Simulation summary

compound	symmetry	method	result
MnPdPtAl	F-43m	DFT-r2SCAN	volume 15 Å³/atom
BaLa2N4Nb	Cmcm	DFT-r2SCAN	quadrupole coupling size (La) 11.8 MHz; highest NQR line (La) 2.31 MHz; field gradient Vzz (Nb) 9.42 ×10²¹ V/m²; field gradient's asymmetry (Nb) 0.54; quadrupole coupling size (Nb) 72.9 MHz; highest NQR line (Nb) 11.8 MHz
MgO	Ibam	DFT-r2SCAN	electrons per atom (filled shells, O 2p) 5.5; band centre from the valence band top (filled shells, O 2p) -1.79 eV
Li4BiCoO6	C2	r2SCAN+U	mean Bader basin volume (Li) 3.0 Å³; mean Bader basin volume (Bi) 12.2 Å³; mean Bader basin volume (Co) 7.2 Å³; mean Bader basin volume (O) 13.5 Å³
KLiCeI5	C2/c	r2SCAN+U	mean Bader basin volume (K) 24.9 Å³; mean Bader basin volume (Li) 4.2 Å³; mean Bader basin volume (Ce) 22.6 Å³; mean Bader basin volume (I) 58.8 Å³
Ni2AgAl3	P4/mmm	DFT-r2SCAN	shear modulus 60.6 GPa; Young's modulus 159 GPa; Poisson ratio 0.31; density 6.42 g/cm³; hydrostatic bulk modulus 142 GPa; universal anisotropy index 2.0
Ca3Ga3Ir2	Pnma	DFT-r2SCAN	electrons per atom (filled shells, Ir 5d) 8.3; band centre from the Fermi level (filled shells, Ir 5d) -2.65 eV; electrons per atom (filled shells, Ga 4s) 1.4; band centre from the Fermi level (filled shells, Ga 4s) -6.60 eV; electrons per atom (filled shells, Ga 4p) 2.5; band centre from the Fermi level (filled shells, Ga 4p) -2.62 eV
Cr3NSn	P-4m2	DFT-r2SCAN	electrons per atom (filled shells, N 2p) 4.3; band centre from the Fermi level (filled shells, N 2p) -5.35 eV